Relaxed structures from a DFT study of these cases:
- an N vacancy with added F near the interface of Si3N4 on the polar faces of Al0.25Ga0.75N
- an N vacancy near the interface of Si3N4 on the polar faces of Al0.25Ga0.75N

They can include metastable forms and reference structures, such as a clean host or a free molecule. Learned potentials proposed many of the starting structures, and made any amorphous part.

A periodic cell (Al20FGa55H21N145Si50), relaxed in r2SCAN:
292
Lattice="11.4786 0 0 -0.4415 11.4701 0 -0.3003 -0.2072 23.7841" pbc="T T T"
H 7.297 10.302 0.013
N 10.194 1.196 0.467
N 0.036 6.63 0.53
N 9.168 4.407 0.673
N 6.988 1.974 0.775
N 3.827 2.71 0.833
N 0.744 3.521 0.833
N 6.088 5.021 0.766
N 2.127 8.893 0.835
N 10.563 9.677 0.815
N 4.3 11.075 0.774
N 1.635 0.411 0.933
N 3.102 5.801 0.936
N 8.304 7.367 0.915
N 5.246 8.037 0.908
N 7.472 10.415 1
Ga 8.737 2.495 1.244
Al 0.405 1.673 1.349
Ga 10.14 7.854 1.332
Al 9.252 10.963 1.314
Ga 6.539 0.27 1.419
Ga 3.356 0.888 1.438
Ga 5.687 3.181 1.396
Ga 10.946 4.87 1.397
Ga 7.833 5.569 1.447
Al 4.763 6.264 1.45
Ga 1.79 7.043 1.368
Al 0.841 10.183 1.409
Ga 2.577 4.095 1.455
Ga 6.989 8.627 1.544
Ga 3.903 9.324 1.495
N 8.796 2.506 3.249
N 9.234 10.928 3.229
N 0.363 1.744 3.264
N 10.967 4.837 3.307
N 10.109 7.834 3.289
N 0.867 10.067 3.318
N 6.536 0.195 3.366
N 3.496 0.944 3.381
N 5.67 3.311 3.353
N 2.581 4.047 3.399
N 7.832 5.54 3.367
N 4.832 6.319 3.37
N 1.741 7.103 3.365
N 6.956 8.604 3.45
N 3.905 9.31 3.418
Ga 1.689 0.434 3.923
Ga 10.103 1.23 3.943
Ga 7.004 2.002 3.934
Al 3.049 5.819 3.922
Ga 10.554 9.64 3.933
Ga 3.91 2.744 3.985
Ga 0.809 3.507 3.961
Ga 9.206 4.277 3.955
Al 6.097 5.046 3.976
Ga -0.027 6.6 3.99
Ga 8.34 7.334 3.982
Al 5.226 8.069 4.017
Al 2.143 8.847 3.994
Ga 7.464 10.424 3.976
Ga 4.353 11.134 4.033
N 3.015 5.829 5.843
N 1.704 0.443 5.892
N 10.106 1.208 5.894
N 7.001 1.943 5.902
N 3.912 2.736 5.925
N 0.786 3.527 5.913
N 9.262 4.286 5.904
N 6.127 5.03 5.861
N -0.017 6.544 5.938
N 8.352 7.349 5.916
N 5.21 8.117 5.896
N 2.176 8.84 5.894
N 10.547 9.637 5.881
N 7.437 10.44 5.928
N 4.384 11.116 5.982
Al 6.563 0.197 6.538
Ga 8.775 2.482 6.52
Ga 5.686 3.246 6.538
Ga 2.583 4.034 6.515
Al 10.997 4.786 6.519
Ga 7.891 5.552 6.514
Ga 4.792 6.304 6.516
Al 1.737 7.08 6.486
Ga 10.13 7.861 6.543
Ga 6.997 8.629 6.524
Al 3.908 9.352 6.522
Ga 3.467 0.949 6.561
Ga 0.393 1.72 6.558
Ga 0.838 10.127 6.559
Ga 9.227 10.897 6.563
N 6.556 0.199 8.44
N 11.013 4.767 8.409
N 1.755 7.074 8.37
N 3.942 9.313 8.408
N 3.439 0.982 8.521
N 0.428 1.675 8.523
N 8.776 2.48 8.461
N 5.654 3.272 8.496
N 2.632 3.982 8.471
N 7.857 5.555 8.454
N 4.854 6.295 8.471
N 10.14 7.891 8.48
N 6.975 8.606 8.471
N 0.853 10.165 8.53
N 9.234 10.886 8.515
Ga 9.223 4.291 9.026
Ga -0.009 6.579 9.025
Al 5.241 8.071 9.025
Ga 10.102 1.207 9.137
Ga 6.999 1.979 9.103
Al 3.92 2.736 9.099
Ga 0.863 3.489 9.116
Al 6.137 5.02 9.057
Ga 3.048 5.788 9.074
Ga 8.367 7.363 9.067
Ga 2.172 8.837 9.102
Ga 7.448 10.397 9.116
Ga 4.328 11.117 9.067
Al 1.731 0.431 9.159
Ga 10.569 9.656 9.25
N 9.221 4.299 10.949
N 0.063 6.576 10.932
N 5.216 8.063 10.907
N 3.928 2.741 10.997
N 6.178 4.993 10.961
N 3.017 5.796 11.015
N 8.431 7.41 10.992
N 4.273 11.031 11.004
N 1.697 0.427 11.076
N 10.081 1.274 11.076
N 7.054 1.967 11.072
N 0.849 3.45 11.109
N 2.199 8.779 11.068
N 7.437 10.402 11.07
N 10.575 9.705 11.272
Ga 11.009 4.818 11.496
Ga 6.473 0.157 11.618
Al 0.367 1.675 11.645
Al 8.8 2.566 11.595
Ga 5.69 3.214 11.631
Ga 7.919 5.639 11.551
Ga 4.816 6.248 11.551
Ga 6.983 8.593 11.556
Al 3.937 9.251 11.592
Ga 3.48 0.945 11.706
Al 1.743 7.025 11.653
Ga 2.62 4.022 11.764
Ga 10.249 7.83 11.813
Ga 0.949 10.092 11.828
Ga 9.118 11.018 11.889
H 0.265 1.516 13.232
H 3.611 1.096 13.282
N 6.024 0.01 13.439
N 8.902 3.01 13.393
N 10.845 5.145 13.424
N 6.753 8.276 13.434
F 9.111 8.835 13.441
N 8.244 5.944 13.461
N 4.969 6.063 13.46
N 1.534 7.046 13.536
N 2.916 4.224 13.649
N 3.99 8.688 13.563
N 8.944 0.089 13.74
N 5.547 3.132 13.735
N 1.496 9.768 13.807
H 0.018 4.48 13.859
Si 9.186 4.623 13.927
Si -0.148 6.831 13.946
H 4.244 9.618 13.943
H 6.518 3.379 13.964
Si 8.179 7.564 13.999
Si 5.348 7.586 14.06
Si 4.51 4.616 14.211
H 0.416 2.636 14.294
Si 2.366 8.312 14.311
Si 6.958 11.216 14.447
Si 5.602 1.346 14.464
Si 8.808 1.698 14.503
H 9.802 10.561 14.943
N 0.527 3.346 15.034
Si 2.14 3.888 15.117
Si 0.908 10.598 15.087
N 7.229 1.409 15.163
N 1.506 0.785 15.391
N 10.646 10.676 15.518
N 9.179 4.375 15.591
N 3.334 2.741 15.723
N 8.419 7.901 15.686
N 4.626 0.473 15.78
N 10.049 1.847 15.762
N -0.418 6.832 15.772
N 5.63 7.656 15.767
N 6.556 10.197 15.768
N 4.67 4.835 15.943
Si 10.564 3.47 16.016
N 2.761 8.058 16.021
Si -0.103 0.894 16.144
Si 3.013 1.181 16.156
H 9.067 5.174 16.2
N 1.916 5.259 16.225
Si 6.971 8.617 16.287
Si 9.776 7.587 16.694
N 1.217 10.02 16.73
Si 4.507 3.354 16.848
Si 4.325 7.939 16.769
Si 5.243 10.876 16.764
H 6.393 2.08 16.917
Si 0.46 5.783 16.949
Si 3.402 5.399 17.046
Si -0.403 10.217 17.188
N 11.037 4.232 17.447
Si 2.464 9.179 17.439
N 4.199 9.597 17.384
N 5.669 2.377 17.583
H 6.776 6.052 17.671
N -0.179 0.337 17.843
N 2.56 1.358 17.796
N 10.23 8.935 17.76
N 9.366 6.45 17.899
N 6.824 0.13 18.025
N 4.011 6.703 17.955
N 7.042 8.776 17.998
N 3.454 4.015 18.057
H 2.055 0.605 18.236
H 8.742 2.147 18.446
N 0.568 6.774 18.396
Si 7.897 6.002 18.621
Si 7.336 10.369 18.726
Si 2.638 2.743 18.798
Si 10.036 3.902 18.89
Si 5.895 1.286 19.004
N 9.616 2.219 18.964
N 8.329 4.443 19.178
Si 10.538 6.521 19.187
N 2.068 8.862 19.173
Si 10.326 0.701 19.279
N 8.948 10.684 19.344
Si 10.064 9.3 19.484
Si 6.469 8.13 19.566
Si 4.238 6.281 19.672
N 4.953 -0.051 19.807
N 1.257 3.033 19.817
Si 1.566 7.276 19.767
N 10.904 4.997 19.91
N 3.772 2.315 19.991
N 5.393 4.912 20.014
N 2.521 5.867 20.113
N 7.473 6.867 20.081
N 9.869 7.771 20.143
N 4.862 7.929 20.119
N 6.374 2.489 20.224
N 6.614 9.759 20.165
Si 7.086 4.058 20.284
N 2.114 0.323 20.363
N -0.064 9.9 20.419
Si 1.689 10.067 20.43
Si 1.092 4.663 20.459
Si 4.869 3.378 20.611
Si 3.749 0.748 20.652
Si 4.754 9.744 20.651
Si 1.102 1.605 20.906
H -0.423 10.715 20.933
N 10.96 0.942 20.986
Si 8.671 7.372 21.308
N 0.673 7.378 21.394
H 0.122 8.235 21.355
N 3.111 9.881 21.522
Si 7.236 10.097 21.765
N 8.345 0.286 22.011
N 7.333 4.328 22.024
N 0.748 4.834 22.172
N 9.527 6.035 22.206
N 8.189 8.751 22.157
N 4.05 0.941 22.33
N 4.493 3.65 22.27
N 5.506 10.148 22.253
H 7.543 0.83 22.352
Si 9.786 1.258 22.377
N 1.65 2.301 22.39
N 10.092 3.038 22.372
H 5.456 6.141 22.396
Si -0.183 6.249 22.494
Si 8.942 4.407 22.683
Si 5.752 4.751 22.799
Si 4.03 10.827 22.81
Si 3.408 2.414 22.898
Si 0.354 3.355 22.895
H 1.903 8.668 23.597
H 10.213 9.447 23.575
H 7.947 7.311 23.688
H 4.976 7.888 23.671

A periodic cell (Al20FGa55H21N145Si50), relaxed in r2SCAN:
292
Lattice="11.4786 0 0 -0.4415 11.4701 0 -0.3003 -0.2072 23.7841" pbc="T T T"
H 7.239 10.322 0.012
N 10.187 1.191 0.473
N 0.034 6.619 0.546
N 9.167 4.398 0.682
N 6.978 1.977 0.777
N 3.823 2.708 0.825
N 0.741 3.511 0.836
N 6.081 5.023 0.761
N 2.111 8.892 0.831
N 10.548 9.672 0.811
N 4.297 11.071 0.768
N 1.622 0.41 0.94
N 3.089 5.8 0.941
N 8.291 7.364 0.914
N 5.23 8.036 0.897
N 7.452 10.418 0.995
Ga 8.73 2.491 1.232
Al 0.391 1.672 1.348
Ga 10.127 7.849 1.323
Al 9.234 10.962 1.299
Ga 6.522 0.276 1.414
Ga 3.349 0.887 1.42
Ga 5.676 3.186 1.386
Ga 2.569 4.089 1.445
Ga 10.943 4.862 1.396
Ga 7.825 5.565 1.437
Al 4.752 6.264 1.437
Ga 1.78 7.043 1.369
Al 0.824 10.181 1.4
Ga 6.972 8.628 1.529
Ga 3.887 9.325 1.48
N 8.77 2.517 3.243
N 9.208 10.936 3.22
N 0.339 1.755 3.262
N 5.642 3.323 3.345
N 10.947 4.845 3.309
N 10.083 7.84 3.286
N 0.84 10.073 3.314
N 6.506 0.209 3.361
N 3.472 0.955 3.368
N 2.557 4.055 3.395
N 7.807 5.548 3.362
N 4.805 6.329 3.361
N 1.715 7.11 3.366
N 6.927 8.613 3.44
N 3.875 9.319 3.406
Ga 1.666 0.446 3.9
Ga 10.076 1.244 3.924
Ga 6.976 2.017 3.917
Ga 9.183 4.286 3.941
Al 3.023 5.828 3.913
Ga 10.525 9.648 3.916
Ga 3.883 2.754 3.974
Ga 0.787 3.518 3.956
Al 6.066 5.058 3.961
Ga -0.053 6.609 3.986
Ga 8.311 7.343 3.966
Al 5.193 8.079 3.999
Al 2.117 8.854 3.982
Ga 7.433 10.437 3.95
Ga 4.321 11.144 4.017
N 6.079 5.05 5.847
N 2.972 5.849 5.841
N 1.668 0.468 5.874
N 10.07 1.238 5.876
N 6.96 1.968 5.888
N 3.869 2.757 5.917
N 0.75 3.552 5.912
N 9.227 4.307 5.893
N -0.06 6.565 5.944
N 8.308 7.367 5.909
N 5.16 8.135 5.879
N 2.138 8.853 5.884
N 10.507 9.654 5.873
N 7.392 10.466 5.902
N 4.339 11.134 5.968
Al 6.514 0.225 6.511
Ga 3.427 0.971 6.55
Ga 0.358 1.744 6.541
Ga 8.732 2.506 6.499
Ga 5.64 3.268 6.524
Ga 2.546 4.056 6.514
Al 10.955 4.804 6.515
Ga 7.844 5.56 6.482
Ga 4.746 6.325 6.507
Al 1.696 7.099 6.484
Ga 10.083 7.88 6.526
Ga 6.941 8.656 6.48
Al 3.863 9.374 6.509
Ga 0.81 10.153 6.52
Ga 9.18 10.93 6.514
N 6.494 0.236 8.41
N 8.723 2.518 8.44
N 10.96 4.795 8.418
N 7.792 5.562 8.421
N 1.692 7.101 8.381
N 6.896 8.65 8.423
N 3.879 9.342 8.399
N 3.391 1.014 8.51
N 0.384 1.71 8.509
N 5.597 3.302 8.479
N 2.584 4.018 8.476
N 4.793 6.326 8.467
N 10.064 7.922 8.494
N 0.824 10.203 8.489
N 9.175 10.94 8.462
Ga 9.162 4.318 9.026
Al 6.072 5.044 9.049
Ga -0.065 6.598 9.004
Ga 8.237 7.374 8.973
Al 5.175 8.105 9.013
Al 1.687 0.465 9.146
Ga 10.053 1.257 9.099
Ga 6.942 2.016 9.078
Al 3.869 2.766 9.102
Ga 0.823 3.517 9.125
Ga 2.994 5.82 9.095
Ga 2.117 8.867 9.104
Ga 10.537 9.747 9.128
Ga 7.387 10.44 9.052
Ga 4.274 11.147 9.06
N 6.106 5.031 10.943
N 8.252 7.423 10.902
N 5.155 8.106 10.894
N 10.032 1.318 11.04
N 6.997 2.011 11.037
N 3.87 2.773 10.995
N 9.155 4.33 10.954
N 2.927 5.857 11.047
N -0.08 6.653 10.968
N 7.385 10.465 10.993
N 4.221 11.06 11.002
N 1.634 0.451 11.052
N 0.802 3.5 11.12
N 2.125 8.808 11.073
N 10.528 9.787 11.16
Ga 10.034 7.958 11.298
Ga 10.938 4.843 11.518
Ga 6.906 8.674 11.541
Ga 6.411 0.226 11.574
Al 0.32 1.707 11.64
Al 8.737 2.585 11.587
Ga 7.834 5.654 11.576
Ga 4.756 6.3 11.558
Al 3.873 9.28 11.6
Ga 3.414 0.977 11.717
Ga 5.632 3.251 11.654
Al 1.627 7.078 11.696
Ga 2.594 4.063 11.803
Ga 9.071 11.062 11.758
Ga 0.911 10.136 11.856
F 9.178 8.663 13.148
H 0.212 1.488 13.214
H 3.468 1.05 13.271
N 6.127 0.059 13.431
N 8.866 2.91 13.394
N 10.838 5.076 13.445
N 5.076 6.196 13.448
N 6.668 8.804 13.438
N 8.26 5.925 13.452
N 1.343 7.11 13.57
N 3.919 8.704 13.562
N 5.565 3.211 13.664
N 2.971 4.341 13.671
N 8.866 -0.11 13.766
H 0.015 4.375 13.829
N 1.47 9.788 13.814
H 6.542 3.398 13.915
Si 9.151 4.523 13.918
H 4.07 9.652 13.947
Si 5.419 7.748 14.046
Si 9.026 7.328 14.119
Si 6.834 10.445 14.091
Si 4.601 4.701 14.198
Si -0.195 6.666 14.229
H 0.492 2.584 14.342
Si 2.307 8.322 14.343
H 9.185 10.922 14.321
Si 5.777 1.291 14.583
Si 8.676 1.645 14.61
N 0.584 3.342 15.03
Si 2.208 3.879 15.13
Si 0.872 10.592 15.124
N 1.511 0.787 15.386
N 7.197 1.679 15.354
N 9.24 4.345 15.587
N 10.655 10.607 15.566
N 10.065 1.8 15.72
N 3.394 2.712 15.698
N 5.723 7.652 15.745
N 8.605 7.916 15.699
N 4.675 0.422 15.776
N 6.611 10.16 15.765
N 4.733 4.824 15.939
Si 10.61 3.412 16.016
N -0.309 6.721 15.975
N 2.814 8.028 16.015
Si -0.138 0.783 16.13
Si 3.035 1.152 16.134
H 9.085 5.125 16.209
N 1.973 5.212 16.278
Si 7.089 8.574 16.283
Si 4.57 3.316 16.829
Si 9.886 7.569 16.827
Si 4.397 7.915 16.751
N 1.306 10.013 16.759
Si 5.315 10.85 16.756
H 6.448 2.076 16.916
Si 3.48 5.37 17.058
Si 0.539 5.66 17.086
Si -0.339 10.194 17.185
N 4.274 9.555 17.389
N 11.066 4.142 17.484
Si 2.535 9.154 17.462
N 5.704 2.337 17.601
H 6.83 6.031 17.695
N 2.609 1.333 17.786
N -0.145 0.31 17.872
N 10.376 8.892 17.852
N 6.884 0.086 18.037
N 9.413 6.415 17.976
N 4.085 6.683 17.953
N 7.138 8.735 18
N 3.524 3.983 18.053
H 2.034 0.607 18.184
H 8.767 2.088 18.437
N 0.626 6.679 18.505
Si 7.936 5.967 18.664
Si 7.403 10.334 18.736
Si 2.687 2.715 18.783
Si 10.053 3.84 18.922
Si 5.943 1.251 18.998
N 9.616 2.164 18.997
N 8.356 4.401 19.201
N 2.11 8.827 19.201
Si 10.363 0.66 19.29
Si 10.576 6.468 19.271
N 9.003 10.635 19.384
Si 10.142 9.273 19.543
Si 6.518 8.105 19.568
Si 4.294 6.257 19.678
N 4.991 -0.079 19.81
N 1.306 3.008 19.815
Si 1.629 7.244 19.828
N 3.8 2.295 19.997
N 5.442 4.883 20.024
N 10.92 4.924 19.957
N 7.509 6.844 20.112
N 4.91 7.907 20.123
N 6.403 2.448 20.243
N 2.594 5.839 20.153
N 9.921 7.743 20.204
N 6.654 9.73 20.169
Si 7.115 4.014 20.297
N 2.151 0.299 20.363
Si 1.733 10.046 20.448
Si 1.133 4.625 20.476
N -0.01 9.865 20.509
Si 3.784 0.73 20.644
Si 4.901 3.35 20.61
Si 4.796 9.724 20.65
Si 1.137 1.58 20.902
N 10.995 0.924 21.001
H -0.365 10.687 21.014
Si 8.699 7.354 21.337
N 0.726 7.348 21.446
H 0.195 8.219 21.407
N 3.152 9.856 21.535
Si 7.27 10.076 21.77
N 8.373 0.266 22.007
N 7.35 4.304 22.038
N 0.78 4.811 22.191
N 9.55 6.011 22.228
N 8.213 8.731 22.186
H 7.562 0.817 22.312
N 4.075 0.928 22.327
N 4.511 3.636 22.267
N 5.543 10.136 22.259
Si 9.807 1.245 22.369
N 1.667 2.28 22.393
N 10.104 3.022 22.381
H 5.478 6.134 22.387
Si -0.157 6.223 22.511
Si 8.956 4.389 22.691
Si 5.765 4.742 22.788
Si 4.057 10.815 22.802
Si 3.423 2.402 22.886
Si 0.368 3.332 22.895
H 1.884 8.659 23.593
H 10.19 9.438 23.571
H 7.934 7.321 23.686
H 4.96 7.888 23.66

A periodic cell (Al20FGa55H21N145Si50, charge +2), relaxed in HSE06:
292
Lattice="11.4786 0 0 -0.4415 11.4701 0 -0.3003 -0.2072 23.7841" pbc="T T T"
H 7.352 10.296 0.019
N 10.193 1.199 0.476
N 0.031 6.635 0.546
N 9.165 4.409 0.678
N 6.991 1.985 0.794
N 3.831 2.719 0.826
N 0.742 3.522 0.845
N 6.085 5.031 0.76
N 2.123 8.903 0.849
N 10.564 9.683 0.837
N 4.3 11.088 0.751
N 8.306 7.376 0.929
N 5.246 8.048 0.917
N 1.636 0.419 0.961
N 3.097 5.81 0.967
N 7.477 10.42 1.011
Ga 8.74 2.5 1.247
Ga 10.138 7.864 1.349
Al 9.256 10.971 1.332
Ga 6.541 0.275 1.407
Ga 3.363 0.898 1.435
Al 0.404 1.678 1.362
Ga 5.688 3.193 1.397
Ga 10.944 4.874 1.402
Ga 7.83 5.578 1.445
Ga 1.788 7.056 1.379
Al 0.841 10.192 1.429
Ga 2.577 4.098 1.459
Al 4.762 6.275 1.456
Ga 3.903 9.338 1.488
Ga 6.988 8.633 1.553
N 9.238 10.941 3.248
N 0.364 1.76 3.278
N 8.8 2.52 3.255
N 10.97 4.852 3.316
N 10.11 7.846 3.308
N 0.869 10.08 3.338
N 6.537 0.208 3.362
N 3.504 0.96 3.382
N 5.671 3.326 3.356
N 2.583 4.057 3.407
N 7.834 5.552 3.371
N 4.835 6.333 3.378
N 1.74 7.117 3.379
N 3.907 9.328 3.418
N 6.958 8.617 3.462
Ga 1.697 0.452 3.91
Ga 10.106 1.248 3.942
Ga 7.007 2.016 3.921
Al 3.051 5.833 3.915
Ga 10.557 9.651 3.938
Ga 3.914 2.759 3.983
Ga 0.811 3.525 3.962
Ga 9.21 4.29 3.951
Al 6.098 5.06 3.973
Ga -0.024 6.612 3.996
Ga 8.34 7.345 3.983
Al 5.223 8.084 4.012
Al 2.151 8.859 3.995
Ga 7.461 10.441 3.966
Ga 4.357 11.148 4.028
N 1.712 0.466 5.89
N 10.112 1.234 5.9
N 7.008 1.964 5.902
N 3.916 2.756 5.931
N 0.791 3.548 5.924
N 9.27 4.305 5.908
N 6.127 5.047 5.864
N 3.017 5.847 5.851
N 8.354 7.364 5.93
N 5.208 8.133 5.897
N 2.183 8.857 5.902
N 10.552 9.655 5.899
N 7.438 10.462 5.924
N -0.015 6.565 5.956
N 4.388 11.135 5.986
Al 6.566 0.222 6.525
Ga 3.473 0.969 6.549
Ga 0.403 1.74 6.545
Ga 8.778 2.506 6.51
Ga 5.69 3.262 6.526
Ga 2.588 4.054 6.508
Al 11.002 4.805 6.518
Ga 7.893 5.557 6.494
Ga 4.793 6.322 6.505
Al 1.743 7.099 6.483
Ga 10.133 7.877 6.536
Ga 6.99 8.652 6.492
Al 3.913 9.372 6.515
Ga 0.855 10.153 6.534
Ga 9.224 10.926 6.533
N 6.565 0.228 8.44
N 11.022 4.798 8.427
N 7.859 5.553 8.444
N 1.754 7.101 8.387
N 6.966 8.635 8.449
N 3.945 9.336 8.414
N 3.45 1.006 8.519
N 0.441 1.7 8.526
N 8.786 2.515 8.464
N 5.664 3.289 8.496
N 2.638 4.009 8.478
N 4.857 6.316 8.476
N 10.133 7.914 8.511
N 0.877 10.198 8.522
N 9.23 10.926 8.497
Ga 9.237 4.315 9.031
Al 6.137 5.035 9.045
Ga 0.003 6.596 9.009
Ga 8.318 7.361 8.985
Al 5.243 8.094 9.01
Ga 4.338 11.145 9.046
Ga 10.112 1.247 9.1
Ga 7.013 2.008 9.092
Al 3.93 2.759 9.08
Ga 0.871 3.511 9.105
Ga 3.054 5.813 9.067
Ga 2.183 8.863 9.099
Ga 10.591 9.727 9.148
Ga 7.447 10.417 9.075
Al 1.75 0.463 9.152
N 8.362 7.387 10.922
N 5.235 8.088 10.906
N 3.943 2.765 10.987
N 9.265 4.331 10.977
N 6.178 5.013 10.957
N 2.994 5.836 11.021
N 0.021 6.656 10.989
N 4.298 11.059 10.994
N 1.724 0.455 11.087
N 10.098 1.299 11.052
N 7.084 1.995 11.082
N 0.848 3.49 11.111
N 2.21 8.81 11.085
N 7.453 10.413 11.051
N 10.585 9.761 11.23
Ga 10.127 7.921 11.364
Ga 11.042 4.87 11.541
Ga 4.812 6.277 11.532
Ga 6.991 8.606 11.543
Ga 6.493 0.181 11.591
Al 0.384 1.702 11.631
Al 8.836 2.593 11.593
Ga 5.704 3.236 11.618
Ga 7.919 5.613 11.563
Al 3.963 9.284 11.575
Ga 3.516 0.973 11.684
Ga 2.63 4.041 11.716
Al 1.732 7.078 11.676
Ga 9.143 11.046 11.746
Ga 0.984 10.13 11.852
H 0.262 1.473 13.209
H 3.784 1.149 13.287
N 6.087 0.012 13.421
N 9.038 2.984 13.404
N 4.994 6.103 13.444
F 9.693 8.089 13.396
N 6.944 8.248 13.435
N 11.047 5.141 13.546
N 8.305 5.828 13.466
N 2.895 4.245 13.615
N 1.617 7.127 13.577
N 4.118 8.749 13.552
N 5.545 3.162 13.726
N 9.016 0.026 13.806
H 0.049 4.261 13.793
N 1.575 9.814 13.806
H 4.393 9.685 13.898
H 6.505 3.418 13.978
Si 9.309 4.589 13.969
Si 8.297 7.419 14.033
Si 5.463 7.611 14.045
Si 4.498 4.65 14.17
Si 2.493 8.421 14.308
Si 5.564 1.351 14.429
H 0.414 2.455 14.369
H 9.308 11.006 14.363
Si 6.949 11.231 14.488
Si 8.837 1.745 14.569
Si 0.616 6.256 14.59
N 0.545 3.215 15.05
Si 2.156 3.741 15.048
N 7.24 1.431 15.112
Si 0.892 10.557 15.117
N 1.52 0.751 15.386
N 10.672 10.595 15.545
N 9.267 4.321 15.626
N 3.364 2.689 15.665
N 8.505 7.887 15.685
N 4.651 0.456 15.769
N 10.06 1.778 15.812
N 5.716 7.65 15.754
N 6.593 10.197 15.776
N 4.568 4.868 15.895
N -0.348 6.745 15.931
N 1.736 5.307 15.985
N 2.835 8.009 15.992
Si 10.615 3.374 16.077
Si -0.112 0.757 16.152
Si 3.014 1.134 16.154
H 9.114 5.09 16.264
Si 7.048 8.619 16.286
N 1.296 9.971 16.748
Si 4.425 3.393 16.833
Si 9.825 7.577 16.757
Si 4.397 7.93 16.751
Si 5.267 10.875 16.777
H 6.327 2.163 16.921
Si 3.3 5.481 16.927
Si 0.383 5.664 17.136
Si -0.347 10.168 17.174
N 4.248 9.568 17.369
N 11.069 4.13 17.525
Si 2.521 9.132 17.477
N 5.585 2.418 17.579
H 6.828 6.046 17.662
N 2.539 1.373 17.775
N 10.315 8.883 17.804
N -0.144 0.282 17.873
N 3.246 4.071 17.927
N 9.418 6.407 17.933
N 3.966 6.702 17.919
N 6.821 0.154 18.018
N 7.09 8.783 17.991
H 2.011 0.628 18.205
N 0.605 6.695 18.492
H 8.715 2.104 18.562
Si 7.927 5.981 18.642
Si 7.346 10.383 18.726
Si 2.584 2.756 18.776
Si 5.853 1.306 18.993
N 9.627 2.174 19.003
Si 10.032 3.848 18.973
N 8.339 4.416 19.194
N 2.088 8.829 19.194
Si 10.358 0.658 19.299
Si 10.546 6.503 19.274
N 8.96 10.658 19.348
Si 10.089 9.289 19.501
Si 6.488 8.129 19.556
Si 4.243 6.27 19.65
N 4.937 -0.047 19.773
N 1.249 3.027 19.844
Si 1.598 7.257 19.84
N 3.788 2.336 19.91
N 5.389 4.901 19.967
N 10.899 4.964 19.96
N 7.484 6.858 20.077
N 4.873 7.922 20.072
N 6.607 9.763 20.149
N 6.365 2.487 20.212
N 2.556 5.854 20.159
N 9.869 7.77 20.18
N 2.114 0.33 20.342
Si 7.079 4.05 20.289
N -0.041 9.883 20.439
Si 1.703 10.071 20.426
Si 1.103 4.653 20.503
Si 3.742 0.769 20.617
Si 4.864 3.382 20.599
Si 4.755 9.754 20.633
Si 1.1 1.591 20.926
N 10.972 0.914 21.015
H -0.403 10.684 20.972
Si 8.659 7.368 21.33
N 0.671 7.358 21.415
H 0.134 8.223 21.362
N 3.119 9.891 21.504
Si 7.228 10.098 21.758
N 8.352 0.274 22.018
N 7.325 4.326 22.02
N 0.749 4.829 22.204
N 9.521 6.03 22.22
N 8.154 8.74 22.161
N 5.503 10.162 22.227
H 7.548 0.825 22.337
N 4.051 0.959 22.294
N 4.484 3.655 22.251
Si 9.79 1.246 22.393
N 1.65 2.3 22.399
N 10.09 3.028 22.381
H 5.444 6.135 22.371
Si -0.192 6.239 22.521
Si 8.937 4.4 22.691
Si 5.745 4.752 22.794
Si 4.031 10.845 22.786
Si 3.407 2.42 22.893
Si 0.347 3.344 22.911
H 1.889 8.683 23.614
H 10.223 9.462 23.599
H 7.951 7.33 23.705
H 4.982 7.89 23.682
